First-principles data

| Compound | Space group | System | Functional | Remark | Result |
|---|---|---|---|---|---|
| AlTa4W5 | P4/mmm, #123 | - | r²SCAN | - | reflectance at 589 nm 56.71 %; refractive index at 589 nm 2.898; extinction coefficient at 589 nm 3.403; refractive index at 193 nm 1.740; extinction coefficient at 193 nm 3.152 |
| Hf6AlGa | P-6m2 | - | r²SCAN | - | reflectance at 589 nm 50.38 %; refractive index at 589 nm 3.078; refractive index at 193 nm 1.545; extinction coefficient at 193 nm 2.118 |
| ordered Sn0.5Ge0.5P | I-42d, #122 | - | GGA-PBEsol | - | reflectance at 589 nm 53.74 %; refractive index at 589 nm 3.558; extinction coefficient at 589 nm 3.161; refractive index at 193 nm 0.973; extinction coefficient at 193 nm 2.410 |
| TaCu3 | Pmmn, #59 | - | DFT-LDA | - | reflectance at 589 nm 54.94 %; refractive index at 589 nm 3.587; extinction coefficient at 589 nm 3.287; refractive index at 193 nm 1.296; extinction coefficient at 193 nm 2.084 |
| RuAl2 | I4/mmm, #139 | -1% uniaxial strain along [110] | TASK | - | reflectance at 589 nm 40.17 %; refractive index at 589 nm 4.346; extinction coefficient at 589 nm 0.689; refractive index at 193 nm 2.173; extinction coefficient at 193 nm 2.442 |
| Sn2Pt2S3Se5 | Pm, #6 | - | rev-vdW-DF2 | - | reflectance at 589 nm 46.71 %; refractive index at 589 nm 4.120; extinction coefficient at 589 nm 2.171; refractive index at 193 nm 1.601; extinction coefficient at 193 nm 2.294 |
| GaBSbAs | Pmm2, #25 | - | DFT-LDA | - | reflectance at 589 nm 42.49 %; refractive index at 589 nm 4.495; extinction coefficient at 589 nm 1.033; refractive index at 193 nm 1.029; extinction coefficient at 193 nm 2.621 |
| Cs2PtF5 | P4/mmm, #123 | - | r²SCAN | doubtful: the k-mesh, or the interpolation on it, may be too coarse | reflectance at 589 nm 4.223 %; refractive index at 589 nm 0.666; extinction coefficient at 589 nm 0.077 |